LAK on r2SCAN geometries run on amorphous In-Ga-Zn-O (In:Ga:Zn = 10:1:1), O atom (neighbours Ga at 1.92 Å (which has 5 O), In at 2.15 Å (4 O), In at 2.16 Å (6 O), In at 2.31 Å (6 O); 2.29 Å from the defect) at an O vacancy holding one H (charge +1; as H on metal; the missing O was bonded to 3 In; nearest metals In at 1.9 Å, In at 2.2 Å, In at 2.8 Å, In at 3.3 Å and In at 3.6 Å) (remark: such values missed their lab check; a learned potential made the glass) finished: C_Q(¹⁷O) = -1.32 MHz, asymmetry parameter η of the electric field gradient tensor = 0.49
HSE06 on r2SCAN geometries run on amorphous gallium zinc oxide with an atomic Ga:Zn ratio of 1:2, O atom (bonded to 1 Ga and 2 Zn; 3.42 Å from the defect) at interstitial H (charge +1; as a hydroxyl; nearest metals Zn at 2.5 Å, Zn at 2.7 Å, Zn at 2.8 Å, Ga at 2.8 Å and Ga at 3.1 Å) (remark: such values missed their lab check; a learned potential made the glass; includes a lasting rearrangement of the glass) finished: C_Q(¹⁷O) = 5.34 MHz
DFT-r2SCAN run on underdense amorphous InGaZnO4 of density 5.24 g/cm³, O atom (bonded to 2 In and 1 Ga; 2.98 Å from the defect) at an O vacancy holding one H (charge +1; as H on metal; the missing O was bonded to 2 Ga and 1 Zn; nearest metals Ga at 1.8 Å, Ga at 2.1 Å, Zn at 2.7 Å, In at 3.6 Å and In at 3.9 Å) (remark: such values missed their lab check; a learned potential made the glass) finished: C_Q(¹⁷O) = 4.35 MHz, asymmetry parameter η of the electric field gradient tensor = 0.86
LAK on r2SCAN geometries run on amorphous In-Ga-Zn-O (In:Ga:Zn = 1:3:6), O atom (bonded to 2 Ga and 2 Zn; 2.94 Å from the defect) at interstitial H (charge -1; as H on metal; nearest metals Zn at 1.6 Å, Zn at 1.7 Å, Ga at 2.3 Å, Zn at 2.8 Å and In at 3.1 Å) (remark: such values missed their lab check; a learned potential made the glass; usually not the lowest form at this charge) finished: C_Q(¹⁷O) = 2.85 MHz
LAK on r2SCAN geometries run on amorphous In-Ga-Zn-O (In:Ga:Zn = 5:1:6), O atom (bonded to 2 In, 1 Ga and 1 Zn; 3.80 Å from the defect) at interstitial H (charge -1; as H on metal; nearest metals In at 2.1 Å, In at 2.2 Å, In at 2.2 Å, In at 2.9 Å and Zn at 2.9 Å) (remark: such values missed their lab check; a learned potential made the glass; usually not the lowest form at this charge) finished: C_Q(¹⁷O) = 0.97 MHz
LAK on r2SCAN geometries run on amorphous indium gallium oxide with an atomic In:Ga ratio of 1:5, O atom (bonded to 3 Ga at 1.89 to 2.02 Å), defect-free, quenched sample 2 (remark: such values missed their lab check; a learned potential made the glass) finished: C_Q(¹⁷O) = 5.88 MHz
HSE06 on r2SCAN geometries run on amorphous In-Ga-Zn-O (In:Ga:Zn = 3:1:2), O atom (bonded to 3 In and 1 Ga; to 2 In and 1 Ga without the defect; 3.51 Å from the defect) at an O vacancy (charge 0; the missing O was bonded to 1 In, 1 Ga and 2 Zn; nearest metals Ga at 1.7 Å, In at 1.9 Å, Zn at 2.4 Å, Zn at 2.9 Å and Zn at 2.9 Å) (remark: such values missed their lab check; a learned potential made the glass; includes a lasting rearrangement of the glass) finished: C_Q(¹⁷O) = -2.58 MHz
DFT-r2SCAN run on amorphous In-Ga-Zn-O (In:Ga:Zn = 3:1:1), O atom (bonded to 1 In, 1 Ga and 1 Zn at 1.83 to 2.10 Å), defect-free, quenched sample 1 (remark: such values missed their lab check; a learned potential made the glass) finished: C_Q(¹⁷O) = 4.34 MHz, asymmetry parameter η of the electric field gradient tensor = 0.61